Calculated properties

We ran a tunnelling model on r2SCAN (VASP, unrelaxed) on Se for Si in plane 4 (site 1, with 2 Ge and 2 Si as neighbours) at a contact of amorphous Ti0.50(Si,Ge)0.50 on Si0.5Ge0.5, sample 14 and found that its log base 10 of the area-specific contact resistance in Ω cm² is -9.47.
We ran PET-MAD (a learned potential) on Si hopping along O-Si⁴⁺-O in amorphous SiO2, model E (around 31: Si-O-Si 120° and 120°) and found that its final-state energy relative to the initial state of the hop is -0.0713 eV and its hopping barrier is 1.32 eV.
We ran PET-MAD (a learned potential) on a Σ3 twist (110) grain boundary in Co with its roomy atom taken out and its tight atom taken out and found that its energy of segregation per defect is -1.07 eV, its grain-boundary energy γGB is 2.09 J/m^2 and its grain boundary expansion is 0.370 Å.
When P hopping along Si³⁺-Si³⁺-O at a Si(001)/SiO2 interface, model B (entry 2: Si-Si 2.26 Å, Si-O-Si 125°) is calculated with HSE06, the formation energy (reference: atom in c-Si) is 3.00 eV and the final-state energy relative to the initial state of the hop is 0.778 eV.
When a substitutional P dopant on Ge site 4 (atomic plane 1, coordinated to 2 Ti and 4 Ge) in sample 3 of an amorphous Ti0.50(Si,Ge)0.50 contact to Si0.5Ge0.5 is calculated with a tunnelling model on r2SCAN (VASP, relaxed), the log base 10 of the area-specific contact resistance in Ω cm² is -9.03.
We ran PET-MAD (a learned potential, unrelaxed) on Ga for Si in plane 1 (site 1, with 4 Ti and 3 Si as neighbours) at a contact of amorphous Ti0.50Si0.50 on Si, sample 3 and found that its segregation energy relative to the bulk is -0.324 eV.
When O2 on a Ru(0001)-supported Pt monolayer precovered with 1/2 ML of oxygen is calculated with PET-MAD (a learned potential), the barrier to O2 dissociation is 0.06 eV and the dissociative adsorption energy of O2 is 0.0603 eV.
We ran the mean of r2SCAN and BEEF-vdW on oxygen on W(110) and found that its E_ads(O) at 1/4 ML is -4.15 eV, its ΔE_ads(O, 1/4 → 1/2 ML) is -4.08 eV, its E_ads(O) from 1/2 to 1 ML is -3.57 eV, its Δφ(θ = 1/4 ML) is -0.029 eV, its vertical vibrational frequency of oxygen at a coverage of 1/4 monolayer is 506 1/cm and its energy of interchanging the first and second layers of the O-covered surface is 0.00 eV atom⁻¹.
We ran LDA (Quantum ESPRESSO, on a learned potential's structure) on a Σ11(113) grain boundary in Ir with N in hole 1, in a 2-fold cell and found that its energy of segregation per defect is 0.335 eV and its grain-boundary energy γGB is 0.874 J/m^2.
We ran HSE06 on gallium diffusion via Si⁰-Si³⁺-O in the rough Si(001)/SiO2 interface model (entry 1, d(Si-Si) = 2.35 Å, ∠Si-O-Si = 115°) at an applied strain of +0.4% and found that its formation energy (reference: atom in c-Si) is 2.08 eV, its final-state energy relative to the initial state of the hop is 0.447 eV and its hopping barrier is 0.515 eV.
When the S dopant occupying Si site 1 in layer 2 of an amorphous Ti0.50(Si,Ge)0.50 contact to Si0.5Ge0.5 (3 Ge and 1 Si nearest neighbors, sample 10) is calculated with r2SCAN (our DFT code, unrelaxed), the segregation energy relative to the bulk is -1.33 eV and the change in n-type Schottky barrier height is -0.308 eV.
We ran PET-MAD (a learned potential) on a Σ5(210) Rh grain boundary with S at interstitial sites 1 and 2 and found that its energy of segregation per defect is -1.54 eV, its grain-boundary energy γGB is -1.67 J/m^2 and its grain boundary expansion is 2.32 Å.